DFT results

| Compound | Symmetry | Theory | Calculated band gap [eV] |
|---|---|---|---|
| Fe2Ni5Si | #55 | HSE06 hybrid DFT | 0.0 |